Calculated properties

formula  symmetry  theory  remark  ratio of bulk modulus to shear modulus  longitudinal elastic wave velocity (v_l) [km s⁻¹]  transverse wave speed c_T [km s⁻¹]  v_m [km s⁻¹]  T_Debye [K]  minimum lattice thermal conductivity κ_min [W/m·K]
CaAg3Ga2  P6/mmm, #191  r2SCAN  metallic, and in good metals electrons carry most of the heat  2.28  4.08  2.15  2.40  264  0.64